Computed values

formula, space group, case, functional, remark, smallest-magnitude principal value of the ⁸⁹Y hyperfine tensor [MHz], yttrium-89 principal hyperfine coupling of intermediate magnitude [MHz], ⁸⁹Y HFC principal value (largest in magnitude) [MHz]
cubic yttrium oxide, #206, "Ca(Y)–Hf(Y) center, charge -1, spin 1/2, on the Y site with 6 O at a mean 2.28 Å and the Y site with 6 O at a mean 2.28 Å, about C1 symmetry, nucleus: Y with 6 O at 2.27 to 2.35 Å, with the most spin", HSE06, "hardly checked against measurements for such a metal; the orbital term is left out, and may be large; the isotropic part lacks core polarization", -43.2, -43.6, -49.6